Computed values

Formula; Space group; Method; Modulus of rigidity (G) [GPa]; Elastic modulus (E) [GPa]
tetragonal NaLi5Co8Al10; P4mm, No. 99; GGA-PBEsol; 29; 68
monoclinic ZnInAl4As5Te; Pc, No. 7; r²SCAN; 38; 96